First-principles data

Formula & Symmetry & Theory & Result \\
\hline
Sn2MoS2 & P-6m2, #187 & DFT-r2SCAN & spin polarisation of the current, negative for the minority spin 0.00 %; lowest plasma frequency of any direction 0.79 eV; highest plasma frequency of any direction 8.03 eV; resistivity times mean free path 14.6 10⁻¹⁶ Ω m²; resistivity times mean free path, along the best axis 9.9 10⁻¹⁶ Ω m²; resistivity times mean free path, along the worst axis 415.8 10⁻¹⁶ Ω m² \\
ordered AgCd0.75Zn0.25 & P4/mmm, #123 & DFT-r2SCAN & spin polarisation of the current, negative for the minority spin 0.00 %; lowest plasma frequency of any direction 8.25 eV; highest plasma frequency of any direction 8.70 eV; resistivity times mean free path 9.8 10⁻¹⁶ Ω m²; resistivity times mean free path, along the best axis 9.4 10⁻¹⁶ Ω m²; resistivity times mean free path, along the worst axis 10.8 10⁻¹⁶ Ω m² \\
YZrN2 & R-3m, #166 & DFT-r2SCAN & spin polarisation of the current, negative for the minority spin 0.00 %; lowest plasma frequency of any direction 5.93 eV; highest plasma frequency of any direction 6.37 eV; resistivity times mean free path 12.2 10⁻¹⁶ Ω m²; resistivity times mean free path, along the best axis 11.0 10⁻¹⁶ Ω m²; resistivity times mean free path, along the worst axis 12.9 10⁻¹⁶ Ω m² \\
Cu2AuGa8 & P4/mmm & DFT-r2SCAN & spin polarisation of the current, negative for the minority spin 0.00 %; lowest plasma frequency of any direction 6.80 eV; highest plasma frequency of any direction 7.09 eV; resistivity times mean free path 11.0 10⁻¹⁶ Ω m²; resistivity times mean free path, along the best axis 10.6 10⁻¹⁶ Ω m²; resistivity times mean free path, along the worst axis 11.8 10⁻¹⁶ Ω m² \\
ScGe3 & Pm-3m & DFT-r2SCAN & spin polarisation of the current, negative for the minority spin 0.00 %; lowest plasma frequency of any direction 8.58 eV; highest plasma frequency of any direction 8.58 eV; resistivity times mean free path 7.2 10⁻¹⁶ Ω m²; resistivity times mean free path, along the best axis 7.2 10⁻¹⁶ Ω m²; resistivity times mean free path, along the worst axis 7.2 10⁻¹⁶ Ω m² \\
PtZn4 & Cmcm & DFT-r2SCAN & spin polarisation of the current, negative for the minority spin 0.00 %; lowest plasma frequency of any direction 4.81 eV; highest plasma frequency of any direction 7.42 eV; resistivity times mean free path 12.8 10⁻¹⁶ Ω m²; resistivity times mean free path, along the best axis 9.7 10⁻¹⁶ Ω m²; resistivity times mean free path, along the worst axis 18.9 10⁻¹⁶ Ω m² \\
IrTe2 (iridium ditelluride) & Pnma, #62 & DFT-r2SCAN & spin polarisation of the current, negative for the minority spin 0.00 %; lowest plasma frequency of any direction 0.83 eV; highest plasma frequency of any direction 2.84 eV; resistivity times mean free path 51.2 10⁻¹⁶ Ω m²; resistivity times mean free path, along the best axis 27.3 10⁻¹⁶ Ω m²; resistivity times mean free path, along the worst axis 199.6 10⁻¹⁶ Ω m² \\
Ag2Au & Immm, #71 & DFT-r2SCAN & spin polarisation of the current, negative for the minority spin 0.00 %; lowest plasma frequency of any direction 7.98 eV; highest plasma frequency of any direction 8.40 eV; resistivity times mean free path 10.1 10⁻¹⁶ Ω m²; resistivity times mean free path, along the best axis 9.7 10⁻¹⁶ Ω m²; resistivity times mean free path, along the worst axis 10.6 10⁻¹⁶ Ω m² \\
Au5Si3 & Pnc2 & DFT-r2SCAN & spin polarisation of the current, negative for the minority spin 0.00 %; lowest plasma frequency of any direction 3.43 eV; highest plasma frequency of any direction 4.20 eV; resistivity times mean free path 21.7 10⁻¹⁶ Ω m²; resistivity times mean free path, along the best axis 18.7 10⁻¹⁶ Ω m²; resistivity times mean free path, along the worst axis 27.6 10⁻¹⁶ Ω m² \\
Ge5Se6 & C2/m & DFT-r2SCAN & spin polarisation of the current, negative for the minority spin 0.00 %; lowest plasma frequency of any direction 2.74 eV; highest plasma frequency of any direction 3.06 eV; resistivity times mean free path 28.3 10⁻¹⁶ Ω m²; resistivity times mean free path, along the best axis 25.6 10⁻¹⁶ Ω m²; resistivity times mean free path, along the worst axis 31.5 10⁻¹⁶ Ω m² \\
Ti3Sn & Cmcm, #63 & DFT-r2SCAN & spin polarisation of the current, negative for the minority spin 0.00 %; lowest plasma frequency of any direction 1.34 eV; highest plasma frequency of any direction 1.98 eV; resistivity times mean free path 34.2 10⁻¹⁶ Ω m²; resistivity times mean free path, along the best axis 27.1 10⁻¹⁶ Ω m²; resistivity times mean free path, along the worst axis 56.5 10⁻¹⁶ Ω m² \\
CdTaS2 & P63/mmc, #194 & DFT-r2SCAN & spin polarisation of the current, negative for the minority spin 0.00 %; lowest plasma frequency of any direction 1.35 eV; highest plasma frequency of any direction 4.79 eV; resistivity times mean free path 17.1 10⁻¹⁶ Ω m²; resistivity times mean free path, along the best axis 11.9 10⁻¹⁶ Ω m²; resistivity times mean free path, along the worst axis 141.7 10⁻¹⁶ Ω m² \\
SbTe2 & P-3m1 & r²SCAN+D4 & spin polarisation of the current, negative for the minority spin 0.00 %; root-mean-square Fermi velocity 5.91 10⁵ m/s; plasma frequency along a 4.57 eV; plasma frequency along b 4.57 eV; plasma frequency along c 4.48 eV; lowest plasma frequency of any direction 4.48 eV \\
In3Te4 & R-3m & DFT-r2SCAN & spin polarisation of the current, negative for the minority spin 0.00 %; lowest plasma frequency of any direction 1.94 eV; highest plasma frequency of any direction 3.69 eV; resistivity times mean free path 39.3 10⁻¹⁶ Ω m²; resistivity times mean free path, along the best axis 30.5 10⁻¹⁶ Ω m²; resistivity times mean free path, along the worst axis 94.2 10⁻¹⁶ Ω m² \\
KSr2As & R-3m, #166 & r²SCAN+rVV10 & spin polarisation of the current, negative for the minority spin 5 %; root-mean-square Fermi velocity 5.11 10⁵ m/s; lowest plasma frequency of any direction 1.45 eV; resistivity times mean free path 38.5 10⁻¹⁶ Ω m²; resistivity times mean free path, along the best axis 28.8 10⁻¹⁶ Ω m²; resistivity times mean free path, along the worst axis 119.3 10⁻¹⁶ Ω m² \\
PbGe2As2 & R-3m, #166 & DFT-r2SCAN & spin polarisation of the current, negative for the minority spin 0.00 %; lowest plasma frequency of any direction 5.07 eV; highest plasma frequency of any direction 6.38 eV; resistivity times mean free path 17.2 10⁻¹⁶ Ω m²; resistivity times mean free path, along the best axis 14.2 10⁻¹⁶ Ω m²; resistivity times mean free path, along the worst axis 19.2 10⁻¹⁶ Ω m² \\
Ac2Sb3S2 & Cmcm, #63 & DFT-r2SCAN & spin polarisation of the current, negative for the minority spin 0.00 %; highest plasma frequency of any direction 5.27 eV; resistivity times mean free path 30.5 10⁻¹⁶ Ω m²; resistivity times mean free path, along the best axis 19.5 10⁻¹⁶ Ω m²; root-mean-square Fermi velocity 9.60 10⁵ m/s; plasma frequency along a 5.06 eV \\
Sr2PbNbO6 & P21/c, #14 & DFT-r2SCAN & spin polarisation of the current, negative for the minority spin 0.00 %; lowest plasma frequency of any direction 2.42 eV; highest plasma frequency of any direction 2.51 eV; resistivity times mean free path 34.3 10⁻¹⁶ Ω m²; resistivity times mean free path, along the best axis 33.2 10⁻¹⁶ Ω m²; resistivity times mean free path, along the worst axis 36.2 10⁻¹⁶ Ω m² \\
CuZn & P-6m2, #187 & r²SCAN+rVV10 & spin polarisation of the current, negative for the minority spin 0.00 %; root-mean-square Fermi velocity 11.62 10⁵ m/s; lowest plasma frequency of any direction 8.74 eV; resistivity times mean free path 7.4 10⁻¹⁶ Ω m²; resistivity times mean free path, along the best axis 7.3 10⁻¹⁶ Ω m²; resistivity times mean free path, along the worst axis 7.6 10⁻¹⁶ Ω m² \\
LaTe3S & P4/nmm, #129 & r²SCAN+rVV10 & spin polarisation of the current, negative for the minority spin 0.00 %; root-mean-square Fermi velocity 13.50 10⁵ m/s; lowest plasma frequency of any direction 0.28 eV; resistivity times mean free path 17.2 10⁻¹⁶ Ω m²; resistivity times mean free path, along the best axis 11.5 10⁻¹⁶ Ω m²; highest plasma frequency of any direction 7.89 eV \\
CsHf2Zr4Si3Te6 & C2/m, #12 & DFT-r2SCAN & spin polarisation of the current, negative for the minority spin 0.00 %; lowest plasma frequency of any direction 0.16 eV; highest plasma frequency of any direction 3.62 eV; resistivity times mean free path 37.5 10⁻¹⁶ Ω m²; resistivity times mean free path, along the best axis 25.0 10⁻¹⁶ Ω m²; root-mean-square Fermi velocity 6.53 10⁵ m/s \\
Sr2TiTaO6 & Fm-3m, #225 & DFT-r2SCAN & spin polarisation of the current, negative for the minority spin 0.00 %; lowest plasma frequency of any direction 3.54 eV; highest plasma frequency of any direction 3.54 eV; resistivity times mean free path 20.3 10⁻¹⁶ Ω m²; resistivity times mean free path, along the best axis 20.3 10⁻¹⁶ Ω m²; resistivity times mean free path, along the worst axis 20.3 10⁻¹⁶ Ω m² \\
HgBS & P-3m1, #164 & r²SCAN+rVV10 & spin polarisation of the current, negative for the minority spin 0.00 %; root-mean-square Fermi velocity 5.04 10⁵ m/s; lowest plasma frequency of any direction 0.33 eV; resistivity times mean free path 148.8 10⁻¹⁶ Ω m²; resistivity times mean free path, along the best axis 103.1 10⁻¹⁶ Ω m²; plasma frequency along a 1.83 eV \\
W3MoC3 & P63mc, #186 & DFT-r2SCAN & spin polarisation of the current, negative for the minority spin 0.00 %; lowest plasma frequency of any direction 1.36 eV; highest plasma frequency of any direction 3.83 eV; resistivity times mean free path 20.8 10⁻¹⁶ Ω m²; resistivity times mean free path, along the best axis 14.8 10⁻¹⁶ Ω m²; resistivity times mean free path, along the worst axis 107.9 10⁻¹⁶ Ω m² \\
ordered AuCd0.75Zn0.25 & Im-3m, #229 & DFT-r2SCAN & spin polarisation of the current, negative for the minority spin 0.00 %; lowest plasma frequency of any direction 8.75 eV; highest plasma frequency of any direction 8.75 eV; resistivity times mean free path 9.7 10⁻¹⁶ Ω m²; resistivity times mean free path, along the best axis 9.7 10⁻¹⁶ Ω m²; resistivity times mean free path, along the worst axis 9.7 10⁻¹⁶ Ω m² \\
Er2GaSi & Pmc21, #26 & r²SCAN+rVV10 & spin polarisation of the current, negative for the minority spin 5 %; root-mean-square Fermi velocity 3.93 10⁵ m/s; lowest plasma frequency of any direction 2.15 eV; resistivity times mean free path 18.8 10⁻¹⁶ Ω m²; resistivity times mean free path, along the best axis 9.7 10⁻¹⁶ Ω m²; resistivity times mean free path, along the worst axis 39.4 10⁻¹⁶ Ω m² \\
ZrCr2 & I41/amd, #141 & DFT-r2SCAN & spin polarisation of the current, negative for the minority spin 0.00 %; lowest plasma frequency of any direction 2.64 eV; highest plasma frequency of any direction 2.93 eV; resistivity times mean free path 17.5 10⁻¹⁶ Ω m²; resistivity times mean free path, along the best axis 15.1 10⁻¹⁶ Ω m²; resistivity times mean free path, along the worst axis 19.0 10⁻¹⁶ Ω m² \\
Sc15Os5C19 & Cm, #8 & r²SCAN+rVV10 & spin polarisation of the current, negative for the minority spin 0.00 %; root-mean-square Fermi velocity 1.93 10⁵ m/s; lowest plasma frequency of any direction 1.05 eV; resistivity times mean free path 40.4 10⁻¹⁶ Ω m²; resistivity times mean free path, along the best axis 30.3 10⁻¹⁶ Ω m²; resistivity times mean free path, along the worst axis 86.3 10⁻¹⁶ Ω m² \\
Li2Ti3Sb3 & P63/mcm & DFT-r2SCAN & spin polarisation of the current, negative for the minority spin 0.00 %; lowest plasma frequency of any direction 0.71 eV; highest plasma frequency of any direction 0.98 eV; resistivity times mean free path 81.2 10⁻¹⁶ Ω m²; resistivity times mean free path, along the best axis 73.6 10⁻¹⁶ Ω m²; resistivity times mean free path, along the worst axis 102.4 10⁻¹⁶ Ω m² \\
Ti4Ir3 & I4/mmm & DFT-r2SCAN & spin polarisation of the current, negative for the minority spin -4 %; lowest plasma frequency of any direction 2.62 eV; highest plasma frequency of any direction 3.54 eV; resistivity times mean free path 15.6 10⁻¹⁶ Ω m²; resistivity times mean free path, along the best axis 13.3 10⁻¹⁶ Ω m²; resistivity times mean free path, along the worst axis 23.8 10⁻¹⁶ Ω m² \\
ordered Ba0.5Ca0.5Ag2 & P6/mmm, #191 & DFT-r2SCAN & spin polarisation of the current, negative for the minority spin 0.00 %; lowest plasma frequency of any direction 3.05 eV; highest plasma frequency of any direction 4.64 eV; resistivity times mean free path 22.1 10⁻¹⁶ Ω m²; resistivity times mean free path, along the best axis 18.3 10⁻¹⁶ Ω m²; resistivity times mean free path, along the worst axis 37.6 10⁻¹⁶ Ω m² \\
Sc3AsSe & R3m, #160 & DFT-r2SCAN & spin polarisation of the current, negative for the minority spin -9 %; lowest plasma frequency of any direction 2.32 eV; highest plasma frequency of any direction 2.43 eV; resistivity times mean free path 30.4 10⁻¹⁶ Ω m²; resistivity times mean free path, along the best axis 28.8 10⁻¹⁶ Ω m²; resistivity times mean free path, along the worst axis 34.2 10⁻¹⁶ Ω m² \\